First-principles data

a film of a-SiO0.8N0.8 on Si3Ge was studied in dielectric-dependent PBE0 (remark: a learned potential made the glass; this method failed its lab check), where its calculated energy gap of the insulator equals 6.428 eV.
Within dielectric-dependent PBE0, a film of a-Zr0.7Al0.3O1.85 on 1L WS2 (remark: a learned potential made the glass; this method failed its lab check) is found to have a calculated energy gap of the insulator of 6.030 eV.
Within dielectric-dependent PBE0, a film of a-Al0.5Ta0.5O1.45N0.36 on InP (remark: a learned potential made the glass; this method failed its lab check) is found to have a calculated energy gap of the insulator of 4.769 eV.
Within dielectric-dependent PBE0, a film of a-Y0.6Si0.4O1.7 on Ga2AsP (remark: a learned potential made the glass; this method failed its lab check) is found to have a calculated energy gap of the insulator of 6.907 eV.
a film of a-Ge0.9Zr0.1O2 on 1L MoS2 was studied in dielectric-dependent PBE0 (remark: a learned potential made the glass; this method failed its lab check), where its calculated energy gap of the insulator equals 6.525 eV.
Within dielectric-dependent PBE0, a film of a-Ho0.7Al0.3O1.5 on GaN (remark: a learned potential made the glass; 4f levels left out) is found to have a calculated energy gap of the insulator of 6.066 eV.
a film of a-Al0.5B0.5O0.91N0.39 on GaN was studied in dielectric-dependent PBE0 (remark: a learned potential made the glass), where its calculated energy gap of the insulator equals 6.793 eV.
a film of a-Ca0.7Sc0.3O1.15 on 4H-SiC was studied in dielectric-dependent PBE0 (remark: a learned potential made the glass), where its calculated energy gap of the insulator equals 5.260 eV.
Within dielectric-dependent PBE0, amorphous Mg1O0.73N0.18 on GaN (remark: a learned potential made the glass) is found to have a calculated energy gap of the insulator of 3.819 eV.
Within dielectric-dependent PBE0, a film of a-Al0.9Ta0.1O1.6 on InP (remark: a learned potential made the glass; this method failed its lab check) is found to have a calculated energy gap of the insulator of 7.156 eV.
a film of a-Zr0.6Hf0.4O2 on Ge was studied in dielectric-dependent PBE0 (remark: a learned potential made the glass; this method failed its lab check), where its calculated energy gap of the insulator equals 5.633 eV.
a film of a-Er2Hf2O7 on GaN was studied in dielectric-dependent PBE0 (remark: a learned potential made the glass; 4f levels left out), where its calculated energy gap of the insulator equals 6.045 eV.
a film of a-Ga2Mg2O5 on GaN was studied in dielectric-dependent PBE0 (remark: a learned potential made the glass), where its calculated energy gap of the insulator equals 5.154 eV.
a film of a-AlPO4 on GaN was studied in dielectric-dependent PBE0 (remark: a learned potential made the glass), where its calculated energy gap of the insulator equals 9.065 eV.
Within dielectric-dependent PBE0, amorphous B0.8P0.2O1.7 on monolayer WS2 (remark: a learned potential made the glass; this method failed its lab check) is found to have a calculated energy gap of the insulator of 9.999 eV.
Within dielectric-dependent PBE0, amorphous Sc0.7Y0.3O1.5 on GaN (remark: a learned potential made the glass) is found to have a calculated energy gap of the insulator of 5.824 eV.
Within dielectric-dependent PBE0, a film of a-Ti0.8Sc0.2O1.9 on InAs (remark: a learned potential made the glass; this method failed its lab check) is found to have a calculated energy gap of the insulator of 4.771 eV.
Within dielectric-dependent PBE0, a film of a-Y0.8Pr0.2O1.5 on 1L MoS2 (remark: a learned potential made the glass; this method failed its lab check; 4f levels left out) is found to have a calculated energy gap of the insulator of 5.431 eV.
Within dielectric-dependent PBE0, amorphous Al0.8Si0.2O0.36N0.83 on GaN (remark: a learned potential made the glass) is found to have a calculated energy gap of the insulator of 4.561 eV.
Within dielectric-dependent PBE0, a film of a-Ti0.9Zr0.1O1.71N0.19 on SiGe (remark: a learned potential made the glass; this method failed its lab check) is found to have a calculated energy gap of the insulator of 4.078 eV.
a film of a-Si0.8Ga0.2O1.9 on InAs was studied in dielectric-dependent PBE0 (remark: a learned potential made the glass; this method failed its lab check), where its calculated energy gap of the insulator equals 8.219 eV.
Within dielectric-dependent PBE0, amorphous Mg0.6Zr0.4O1.4 on Ga2AsP (remark: a learned potential made the glass; this method failed its lab check) is found to have a calculated energy gap of the insulator of 6.018 eV.
Within dielectric-dependent PBE0, a film of a-TiO2 on Ga2AsSb (remark: a learned potential made the glass; this method failed its lab check) is found to have a calculated energy gap of the insulator of 4.660 eV.
a film of a-Ta0.7Zr0.3O2.35 on SiGe was studied in dielectric-dependent PBE0 (remark: a learned potential made the glass; this method failed its lab check), where its calculated energy gap of the insulator equals 5.543 eV.